Calculated properties

According to HSE06, Zr_{Sn} in stannite-type Cu2ZnSnSe4 (1 in 5) has an energy of substitution of -2.3 eV.

At the GGA-PBEsol level, a (1 0 1) slab of tetragonal Mn4FeAl5 (space group P4/mmm) (11.0 Å film) shows a vacuum work function of 4.0 eV.

At the r2SCAN+SOC level, the (100) surface of CaIrGa3 (space group I4mm) (6.3 Å film) (remark: doubtful: it includes the strain energy of another functional's geometry) shows an E_surf of 1.1 J/m^2.

According to MS-PBEl, a (10-11) slab of trigonal Cu2HfP2 (space group P-3m1) (8.6 Å film) has an average DOS within approximately ±0.2 eV of the Fermi level of 0.400 states/eV per atom.